Calculations on an In atom (neighbours O at 2.03, 2.06, 2.07 and 2.08 Å; nearest metal In at 3.36 Å; 5.95 Å from the defect) at an O vacancy holding one H (charge 0; as H on metal; the missing O was bonded to 2 Ga and 1 Zn; nearest metals Ga at 1.8 Å, Ga at 1.8 Å, In at 3.0 Å, Zn at 3.1 Å and Zn at 4.0 Å) in low-density a-InGaZnO₄ (ρ = 5.24 g/cm³) with HSE06 on r2SCAN geometries (remark: a learned potential made the glass; this form is never the stable one in HSE06) yield a s-projected atomic spin population (PAW sphere) of 0.001 electrons, an on-site p spin magnetisation within the PAW radius of 0.001 electrons and a l = 2 spin population in the atom's PAW augmentation sphere of 0.000 electrons.